Calculated properties

GaZn$_2$LiSe$_4$ (I$\bar{4}$2m) by PBEsol+D3(BJ) -> volume 21.9 Å³/atom
BaBiAsO6 (P312) by MACE-MPA-0 (machine-learned potential) -> volume 16.2 Å³/atom
MgCa$_4$S$_5$ (Immm) by HSE06 -> volume 22.0 Å³/atom
CuV$_3$ (Cmmm) by HSEsol -> volume 12.4 Å³/atom
Sc4GaN5 (Immm) by PET-OMAD-S (machine-learned potential) -> volume 10.8 Å³/atom
AlSr$_3$O (Pm$\bar{3}$m) by SevenNet-l3i5 (machine-learned potential) -> volume 28.1 Å³/atom
antiperovskite SnSc$_3$C by optB88-vdW -> volume 18.6 Å³/atom
Ga$_3$InP$_2$Sb$_2$ (C2) by LDA -> volume 24.7 Å³/atom
Al$_9$HfTa$_2$ (Fmmm) by r²SCAN-L -> volume 16.0 Å³/atom
InBNP (R3m) by SCAN+rVV10 -> volume 13.8 Å³/atom
Pt2CuAl (Pmmm) by PET-OMAD-S (machine-learned potential) -> volume 13.6 Å³/atom
In$_3$CuAgLa (P$\bar{6}$m2) by PET-MAD-S 1.6 (machine-learned potential) -> volume 22.3 Å³/atom
GaIn$_2$N$_3$ (Imm2) by r2SCAN -> volume 14.1 Å³/atom
CoNiZn2 (P4/mmm) by TM -> volume 11.6 Å³/atom
AlScBi$_2$O$_6$ (R3), (0001)-plane biaxial strain: +1.5% by r²SCAN+D3(BJ) -> volume 12.5 Å³/atom
Mn$_5$Mo (C2/m) by PET-OMat-S (machine-learned potential) -> volume 12.1 Å³/atom